At the transition-state theory on HSE06-D3(BJ)//r2SCAN+rVV10 with a ωB97M-V cluster correction level, the reaction SiH4(g) → SiH3* + H* (dissociative adsorption) at the two atoms of one dimer (bare Si and bare Si) on Si(001)-(2×1):Cl surface, apart from the reacting sites (2.36 nm² supercell) (remark: r2SCAN+rVV10 missed its lab check on barriers) shows a base-10 logarithm of the per-site rate (s⁻¹, per free site) of barrier crossing from the gas at 1 Torr and 400 °C of 4.0, a base-10 logarithm of the per-site rate (s⁻¹, per free site) of barrier crossing from the gas at 1 Torr and 600 °C of 3.8, a base-10 logarithm of the per-site rate (s⁻¹, per free site) of barrier crossing from the gas at 1 Torr and 800 °C of 3.7, a base-10 logarithm of the per-site rate (s⁻¹, per free site) of barrier crossing from the gas at 1 Torr and 1000 °C of 3.6, a log10 of the rate coefficient in s⁻¹ for crossing the barrier out of the adsorbed state at 400 °C of 9.6 and a log10 of the rate coefficient in s⁻¹ for crossing the barrier out of the adsorbed state at 600 °C of 10.2.
At the transition-state theory on r2SCAN+rVV10 level, the etch step (*O)2SiF2 + MeOH(g) → (*O)SiF2(OCH3) + *OH (MeOH breaking the Si-O back bond; once the site has reacted with 1 HF) on OH-terminated amorphous SiO2 (4.1 OH nm⁻²) (central Si with r(Si–F) = 1.57, 1.58 Å and r(Si–O) = 1.59, 1.61 Å before reaction, scissile bond 1.61 Å, A_cell = 1.45 nm²) (remark: this method missed its lab check on barriers; a higher saddle may lie on the way; one patch of a glass that a learned potential made; one site of one small amorphous model; the surface is metastable, as it has a lower form) shows a log10 reaction rate (s⁻¹ per free site, from gas, 1 Torr, 250 °C) of -4.4, a log10 reaction rate (s⁻¹ per free site, from gas, 1 Torr, 600 °C) of -1.9, a common logarithm of the rate coefficient in s⁻¹ for crossing the barrier from the adsorbed state at 25 °C of -11.3, a common logarithm of the rate coefficient in s⁻¹ for crossing the barrier from the adsorbed state at 250 °C of -1.4 and a common logarithm of the rate coefficient in s⁻¹ for crossing the barrier from the adsorbed state at 600 °C of 3.9.